* IrSbTe (P213), substitutional iodine impurity at the tellurium site (I_Te), at the chemical potential limit most favorable to the defect: r2SCAN with HSE06 band edges (remark: further charges may be stable) formation energy ΔEf with the Fermi level at the center of the bandgap 1.37 eV
* brownmillerite-type Ca2Al2O5, interstitial aluminum (Al_i), at the chemical potential limit most favorable to the defect: r2SCAN with HSE06 band edges (remark: further charges may be stable) formation energy ΔEf with the Fermi level at the center of the bandgap 1.97 eV
* cubic BaZrO3 (Pm-3m), oxygen vacancy hopping, ion charge: -2, path: the easiest: HSE06 on a learned potential's paths activation barrier for hopping 0.67 eV
* Sr2Al6O11(010) slab (Pnnm), terminated by 2 Al over O, from the bulk band edges: DFT-r2SCAN electron affinity 1.73 eV
* ordered Zr0.5Ti0.5N(0001) slab (R-3m), terminated by half a plane of Zr over N: DFT-r2SCAN scalar surface stress ½ Tr f (positive if tensile) 2.5 N/m
* Al2SnTe (I-42d), (101) surface, ending in half a plane of Al over Te, from the bulk band edges: DFT-HSE06 electron affinity 3.26 eV
* B4 ZnO, pair made of a substitutional silicon impurity at the zinc site and a vacancy on the oxygen sublattice (Si_Zn–V_O): DFT-HSE06 (remark: Si_Zn–v_O(+4) may not be converged) metastable (4+/3+) charge transition level above the VBM 1.59 eV, metastable (4+/3+) charge transition level below the CBM 0.94 eV
* Cu2Ga2Te3S (C2): r2SCAN+rVV10 with HSE06 band edges p-type pinning level above the valence band edge -0.31 eV, n-type doping limit below the CBM 0.73 eV
* orthorhombic FeS2(101) slab, terminated by S over Fe, from the bulk band edges: DFT-HSE06 VBM depth below vacuum 5.63 eV
* ordered CdTe0.75S0.25 (Pmn21), sulfur on the cadmium site (S_Cd), site 2a: 0 0.83 0.46: DFT-HSE06 (1+/0) charge transition level above the VBM 0.30 eV, (1+/0) charge transition level below the CBM 1.34 eV, (0/2-) charge transition level above the VBM 1.21 eV, (0/2-) charge transition level below the CBM 0.43 eV
* Fe2VSi(110) slab (Fm-3m), terminated by Fe2VSi over Fe2VSi: DFT-r2SCAN workfunction 4.63 eV
* ordered Cd0.5Zn0.5Te (I-42d), substitutional lithium impurity at the cadmium site (Li_Cd), at the chemical potential limit most favorable to the defect: r2SCAN+rVV10 with HSE06 band edges formation energy at the VBM for charge state 0 0.87 eV, formation energy at the VBM for charge state -1 0.92 eV
* Ba2V3O9 (P21): r2SCAN+U theoretical bandgap 1.69 eV
* kieserite (MgSO4·H2O), vacancy on the magnesium sublattice (V_Mg), at the chemical potential limit most favorable to the defect: r2SCAN with HSE06 band edges formation energy ΔEf with the Fermi level at the center of the bandgap -0.14 eV
* Cu2In2SeS3 (C2), substitutional fluorine impurity at the selenium site (F_Se): DFT-HSE06 (1+/0) charge transition level above the VBM 1.08 eV, (1+/0) charge transition level below the CBM 0.01 eV
* Co3InSnS2 (R-3m), vacancy on the indium sublattice (V_In): r2SCAN with HSE06 band edges (0/1-) charge transition level above the VBM 0.01 eV, (0/1-) charge transition level below the CBM 0.71 eV, (1-/2-) charge transition level above the VBM 0.02 eV, (1-/2-) charge transition level below the CBM 0.70 eV, (2-/3-) charge transition level above the VBM 0.04 eV, (2-/3-) charge transition level below the CBM 0.67 eV